Pb2AlTaO6 [R-3], neutral Al vacancy, 40-atom cell, from the pure elements by HSE06 hybrid DFT (remark: doubtful: it includes the strain energy of another functional's geometry) → formation enthalpy 13.32 eV
Sc3Ga3Al2N8 [P-4], neutral Sc-on-Ga antisite (site 2 of 2), 32-atom cell, from the pure elements by r2SCAN meta-GGA → formation enthalpy -2.10 eV
Rh5PtAl6 [Cmmm], neutral Rh vacancy (site 3 of 3), 36-atom cell, from the pure elements by DFT-LDA (remark: doubtful: it includes the strain energy of another functional's geometry) → formation enthalpy 2.04 eV
monoclinic Cd3Zn4S7 [Cm], neutral V_S (site 4 of 7), 28-atom cell, from the pure elements by GGA-PBEsol (remark: doubtful: it relaxed to a cell whose proportions differ from the given one's by over 8%) → formation enthalpy 2.49 eV